With r2SCAN, we obtain for Cu2SiTe3 (space group Cc) a lattice contribution to the thermal conductivity along a at 300 K (Boltzmann transport, r2SCAN functional) of 6.43 W/(m·K), a phonon thermal conductivity along b at 300 K from r²SCAN Boltzmann transport calculations of 6.09 W/(m·K), a c-axis lattice thermal conductivity at 300 K from the Boltzmann transport equation with r2SCAN of 6.26 W/(m·K), a thermal-conductivity-weighted median phonon mean free path at 300 K from r2SCAN BTE calculations of 122.9 nm, a lattice contribution to the thermal conductivity at 300 K (directional average, single isotope per element, r2SCAN + BTE) of 6.32 W/(m·K) and a four-phonon scattering fraction for heat-carrying modes at 300 K from the Boltzmann transport equation with r2SCAN of 12.2 %. Calculations on MnCoP2 (space group Pmc2_1) with r2SCAN+DMFT at 600 K with a fixed double counting yield a sensitivity of the electrical resistivity to a factor-of-ten decrease in the assumed scattering rate of 26 % and a κe(600 K) from paramagnetic DMFT of 7.3 W/(m·K). Calculations on indium selenide chloride (space group P2_1/c) with HSE06+D3 yield a calculated E_gap of 3.0 eV. With r2SCAN, we obtain for TiGeSi (space group Cmcm) (spin-orbit: if heavy) an α²F-weighted log-average phonon energy from r2SCAN, including any correction for SOC of 26.2 meV and an electron–phonon coupling constant times mean square phonon energy of 207 meV². Calculations on HgCd2Te3 (space group Cc) with phonons at Γ and the response to a field (r2SCAN+rVV10) yield a zero-frequency dielectric constant ε(0) given to AMSET of 13.8 and an effective polar phonon frequency in energy units of 15 meV. Calculations on ScFeAl (space group Amm2) with r2SCAN yield a bulk elastic modulus of 103 GPa. Calculations on NaNb5Se8 (space group C2/m) with r2SCAN yield a D_calc of 6.35 g/cc, an E_compound − E_competing phases of 71 meV atom⁻¹, a cohesive energy Ec of 4.84 eV/atom and an electronic density of states at the Fermi level N(EF) of 0.33 per eV per atom. With r2SCAN, we obtain for LaBiO2I2 (space group P4mm) an electronic part of the relative permittivity (εel) of 5.50, a lowest optical phonon frequency at Γ of -20 cm^-1 and a highest phonon frequency at Γ with the non-analytical term correction of 502 cm^-1. Calculations on B19 WIr (space group Pmma) with PBEsol yield a net magnetization of 0.0 μB per atom. Calculations on lanthanum oxytelluride (space group I4/mmm) with r2SCAN yield a largest eigenvalue of κ_lat (r2SCAN, phonon BTE, T = 300 K) of 9.60 W/(m·K). Calculations on BeAl2S4 (space group I-42m) with r2SCAN+rVV10 yield a net magnetization of 0.0 μB per atom. Calculations on Ga3AlN4 (space group Cm) with r2SCAN yield a net magnetization of 0.0 μB per atom. With r2SCAN, we obtain for the (11-20) surface plane of CaZn4O5 (space group P3m1) a surface energy γ of 0.7 J m⁻². With r2SCAN, we obtain for the (101) surface plane of TiGe2O6 (space group P4_2/mnm) a surface energy γ of 1.0 J m⁻². Calculations on Zr5Al3N (space group P63/mcm) (wavelength: 920, thickness: 10) with r2SCAN, from the optical spectrum yield a free-carrier plasma frequency ωp of 2.77 eV. With r2SCAN with the gap of HSE06, with independent particles, we obtain for K2Er2B2SeO10 (space group P2_1/c) a thin-film extinction coefficient (k) at λ = 193 nm of 0.12 and an index of refraction of the film at 193 nm of 1.87.